[HSE06] rhombohedral KTlPb2Cl6 [R3]: lowest zone-centre optic mode frequency (negative when imaginary) = 37.02 cm-1
[PET-OMat-S (machine-learned potential)] rhombohedral Be3MgSeTe3 [R3m], -1.6% uniaxial strain along [0001]: lowest zone-centre optic mode frequency (negative when imaginary) = 35.94 cm-1
[PET-OMat-S (machine-learned potential)] PtNi2Ge3 [P4/mmm]: lowest zone-centre optic mode frequency (negative when imaginary) = 35.29 cm-1
[r²SCAN] In4AlN2P3 [R3m]: lowest zone-centre optic mode frequency (negative when imaginary) = 38.88 cm-1
[LDA] In4PAs2Sb [P-4m2]: lowest zone-centre optic mode frequency (negative when imaginary) = 38.08 cm-1
[PBEsol] orthorhombic ScIn2Ga2N5 [Imm2]: lowest zone-centre optic mode frequency (negative when imaginary) = 78.74 cm-1
[r²SCAN] hexagonal Ca4Nb2O9 [P6_3/m]: lowest zone-centre optic mode frequency (negative when imaginary) = -75.20 cm-1, ε_∞ (isotropic average) = 3.639, polarization-averaged long-wavelength refractive index = 1.908, signed birefringence (n_ε − n_ω) = -0.129
[r²SCAN] rhombohedral ordered Sn0.6Si0.3Ge0.1 [R3m], +0.5% uniaxial strain along [11-20]: lowest zone-centre optic mode frequency (negative when imaginary) = 32.20 cm-1